First-principles data

LAK with a full core hole on r2SCAN geometries run on a-InGaZnO4 obtained at a quenching rate of 270 K ps⁻¹, O atom (neighbours Ga at 1.78 Å (which has 4 O), Zn at 1.89 Å (4 O), Zn at 1.96 Å (6 O); 3.32 Å from the defect) at an O vacancy (charge +2; the missing O was bonded to 1 Ga and 2 Zn; nearest metals Ga at 2.0 Å, Ga at 3.0 Å, Zn at 3.0 Å, Zn at 3.0 Å and Ga at 3.1 Å), 1 eV smearing, energy calibration from the experimental ZnO peak position (remark: such values missed their lab check; a learned potential made the glass; includes a lasting rearrangement of the glass) finished: leading-edge position of the O K-edge XAS at σ_abs = 0.25 Mb = 531.83 eV, O K-edge XAS centroid (528–548 eV) = 538.51 eV, energy position of peak 1 of 3 in the O K-edge X-ray absorption near-edge structure = 533.5 eV, position of the 2nd of 3 oxygen K-edge absorption peaks = 536.4 eV, energy of the 3rd of 3 absorption maxima at the oxygen K edge = 545.9 eV